First-principles data

* rhombohedral As2FeAlO6 (R3m): GGA-PBE maximum spin magnetic moment on a single atom 4.143 μ_B
* EuIn2IrSn2 (Cmcm): PBE+U maximum spin magnetic moment on a single atom 6.740 μ_B
* orthorhombic SrCo2P4 (Fddd): GGA-PBE maximum spin magnetic moment on a single atom 0.000 μ_B
* O3-NaCrO2 (R-3m): LDA (remark: not the ground state) maximum spin magnetic moment on a single atom 3.002 μ_B